α-quartz SiO2(0001) with 9.7 geminal silanols per nm², etch step (*O)2Si(OH)2 + HCl(g) → (*O)SiCl(OH)2 + *OH (HCl breaking the Si-O back bond), 1.44 nm² cell / r2SCAN+rVV10 (remark: this method missed its lab check on barriers) / Ea from the adsorbed state 1.71 eV / transition state energy with respect to the separated reactants 1.43 eV / barrier height for the reverse reaction 0.49 eV / highest overall barrier between any state and a later state on the energy profile 1.71 eV
mono-H-terminated Si(100)-(2×1) (one H bonded to each dimer atom), etch step (*Si)SiF3 + HF(g) + HF(g) → *SiH + HF(g) + SiF4(g) (HF breaking the last Si-Si back bond, with a second HF as the proton's relay; once the site has reacted with 2 HF), 1.18 nm² slab cell / r2SCAN+rVV10 (remark: this method missed its lab check on barriers) / Ea from the adsorbed state 1.56 eV / transition state energy with respect to the separated reactants 0.83 eV / reverse barrier height referenced to an intermediate 2.87 eV